Calculated properties

| Formula | Case | Method | Remark | Average first-shell distance around niobium [Å] | Displacement of the Nb atom from its ideal lattice site [Å] | Average nearest-neighbor distance of the replaced atom in the undoped crystal [Å] |
|---|---|---|---|---|---|---|
| cubic SrTiO3 (Pm-3m) with Nb on 3.7% of the Ti sites (6.2×10²⁰ cm⁻³) | periodic array of neutral dopants, at the undoped r2SCAN lattice, site symmetry m-3m | r2SCAN meta-GGA | not checked against measurements; forms that distort the whole host were lower | 1.963 | 0.00 | 1.953 |